{"formula": "tetragonal SrY2S2F4", "sg": "I4/mmm, no. 139", "xc": "AFQMC on cohesion (with the RPA's size correction)", "cohesive energy from auxiliary-field quantum Monte Carlo [eV/atom]": 5.79, "proportion of the cohesion energy arising from correlation effects [%]": 25}
{"formula": "monoclinic GaAsSe", "sg": "Pm, no. 6", "xc": "AFQMC on cohesion (with the RPA's size correction)", "cohesive energy from auxiliary-field quantum Monte Carlo [eV/atom]": 3.28, "proportion of the cohesion energy arising from correlation effects [%]": 52}
{"formula": "rhombohedral TeO3", "sg": "R-3c, no. 167", "xc": "AFQMC on cohesion (with the RPA's size correction)", "cohesive energy from auxiliary-field quantum Monte Carlo [eV/atom]": 3.56, "proportion of the cohesion energy arising from correlation effects [%]": 70}
{"formula": "tetragonal GeSiO4", "sg": "I-4, no. 82", "xc": "AFQMC on cohesion (with the RPA's size correction)", "cohesive energy from auxiliary-field quantum Monte Carlo [eV/atom]": 5.74, "proportion of the cohesion energy arising from correlation effects [%]": 34}